1. antiferrodistortive TiSrO$_{3}$, vacant Sr site (Va$_{\mathrm{Sr}}$), charge -2, atom: Sr with 12 O at 2.66 to 2.90 Å, 3.9 Å from the defect: HSE06 ΔSCF on r²SCAN geometries (remark: such values missed their lab check, which had only other elements) binding-energy shift of the Sr 3d photoemission peak from its position in the defect-free material 0.12 eV